- SrAg3Sb2 (C2/m, No. 12): r2SCAN+rVV10 real part ε1 of the complex permittivity for 633 nm light 11, ε″(633 nm) 15
- CePt4P2 (Pnma, No. 62): r2SCAN free-carrier plasma energy without interband screening 2.71 eV, minimum principal-axis bare plasma energy ħω_p,min 1.22 eV, absorptance averaged over the solar spectrum in the opaque limit 47 %, visible light transmittance of a 10 nm film 27 %, mean interband ε″ (800–2500 nm) 28
- InSbSeS2 (P21/m, No. 11): r2SCAN+rVV10 shifted to the HSE06 gap refractive index n (λ → ∞) 3.14, high-frequency dielectric constant 9.88, 589 nm refractive index 4.10, Δn (long-wavelength limit) 0.363, birefringence at 589 nm 1.269, direct absorption onset at α = 1 μm⁻¹ 1.91 eV
- Sr5In2P6 (Pbam): r2SCAN+rVV10 hull distance 0.0 meV/atom, E_coh 3.89 eV atom⁻¹, theoretical density 4.15 g/cm^3
- CuAg2Zn4 (C2/m, No. 12): r2SCAN electronic DOS at the Fermi energy 0.26 per eV per atom
- PdCu3Al2 (Fddd, No. 70): r2SCAN imaginary part of the interband dielectric function at 3 eV 12, imaginary part of the interband dielectric function at 5 eV 7.0
- Cs2NaAmI6 (Fm-3m, No. 225): r2SCAN+rVV10 electron effective mass 2.50 m_e
- AgB4O6F (C2, No. 5): r2SCAN average Bader charge of Ag 0.79 e, average Bader charge of B 2.44 e, average Bader charge of O -1.62 e, average Bader charge of F -0.86 e
- SrMgAg4Al2 (R-3m, No. 166): r2SCAN electric field gradient (EFG) Vzz at strontium nuclei -1.28 ×10²¹ V/m², asymmetry parameter of the electric field gradient at Sr 0.00, Sr NQCC (absolute value) 9.45 MHz, highest NQR transition frequency for Sr 1.57 MHz, electric field gradient (EFG) Vzz at magnesium nuclei 0.07 ×10²¹ V/m², asymmetry parameter of the electric field gradient at Mg 0.00
- LaYGa2Al2 (P-3m1, No. 164): r2SCAN volume per atom 23.0 Å³/atom
- Cs3Au2I7 (I4/mmm): r2SCAN+rVV10 reflectance (λ = 450 nm) 11 %, reflectance (λ = 550 nm) 16 %, reflectance (λ = 633 nm) 26 %, reflectance (λ = 650 nm) 28 %
- SrGeF (R-3m, No. 166): r2SCAN electron eff. mass (ab plane) 0.073 m_e, conduction-band effective mass along c 0.72 m_e
- SrScBS4 (P21/m, No. 11): r2SCAN n-type DOS effective mass 1.4 m_e, effective DOS Nc (T = 300 K) 4.3e+19 cm⁻³, energy separation to the next conduction band 0.49 eV, effective mass of holes 0.78 m_e, density of states effective mass of holes 1.2 m_e, effective density of states in the valence band at room temperature 3.4e+19 cm⁻³
- Sc2NiB6 (Pbam): r2SCAN electric field gradient (EFG) Vzz at nickel nuclei -2.62 ×10²¹ V/m², asymmetry parameter of the electric field gradient at Ni 0.53, Ni NQCC (absolute value) 10.3 MHz, highest NQR transition frequency for Ni 5.37 MHz
- Y2GaSi (Amm2): r2SCAN Y-4d N(EF) per eV per Y atom 0.49, Ga-4s N(EF) per eV per Ga atom 0.008, Ga-4p N(EF) per eV per Ga atom 0.18, Si-3p N(EF) per eV per Si atom 0.095
- Mg4Al3 (P6/mmm, No. 191): r2SCAN elastic stiffness C11 105 GPa, elastic stiffness C12 46.1 GPa, elastic stiffness C13 26.2 GPa, elastic stiffness C33 92.4 GPa, elastic stiffness C44 15.6 GPa
- CsEuS2 (R-3m, No. 166): r2SCAN+rVV10 shortest Eu–S bond length 2.83 Å, shortest Cs–S bond length 3.49 Å
- Na2TlInSe4 (I-4, No. 82): r2SCAN+rVV10 m* of holes parallel to the (001) plane 1.2 m_e, c-axis hole mass mh,c 0.40 m_e
- FeNi3 (P-6m2): r2SCAN formation enthalpy 0.00 eV atom⁻¹
- CsRbSe5 (Cm, No. 8): r2SCAN+rVV10 n-type DOS effective mass 1.0 m_e, effective DOS Nc (T = 300 K) 2.6e+19 cm⁻³, energy separation to the next conduction band 0.60 eV, effective mass of holes 0.60 m_e, density of states effective mass of holes 0.76 m_e, effective density of states in the valence band at room temperature 1.7e+19 cm⁻³
- InGeAsS (P3m1): r2SCAN+rVV10 elastic stiffness C11 106 GPa, elastic stiffness C12 26.5 GPa, elastic stiffness C13 15.7 GPa, elastic stiffness C33 27.6 GPa, elastic stiffness C44 12.3 GPa, elastic stiffness C14 -7.3 GPa
- alpha-NbO2 (I41/a, No. 88): GW (G0W0@r2SCAN) calculated bandgap energy 1.27 eV; vs experiment: band gap = 0.88 eV
- EuFe4Cm3O12 (Pm, No. 6): r2SCAN+U n-type DOS effective mass 7.8 m_e, effective DOS Nc (T = 300 K) 5.5e+20 cm⁻³, ΔE to next CB (same spin) 2.28 eV, separation between the spin-up and spin-down conduction band minima 2.35 eV, effective mass of holes 6.1 m_e, density of states effective mass of holes 7.5 m_e
- VWMoRu (F-43m, No. 216), ruthenium-99 Mössbauer spectra: r2SCAN Ru IS vs. Ru metal 0.08 mm/s, Ru quadrupole coupling constant 0.00 mm/s